Simulation summary

compound; space group; method; net magnetic moment μ [Bohr magnetons per atom]; measured
titanium iron arsenide (TiFeAs); P-62m; r2SCAN; 0.00; -
ZrSe2S; P2_1/m; r2SCAN+rVV10; 0.00; -
perovskite Ti3AlC; -; r2SCAN; 0.00; -
Sr2BiIrO6; R-3; r2SCAN; 0.00; -
L21 Co2NbGa; -; r2SCAN; 0.50; saturation moment per atom 0.347 μB (at 4.2 or 5 K)
ordered Hf0.5Zr0.5O2; P2_1; HSE06; 0.00; -
chromium beryllium boride (Cr5BeB4); P4/m; r2SCAN; 0.00; -
magnesium titanium oxide (Mg6TiO8); Fm-3m; r2SCAN; 0.00; -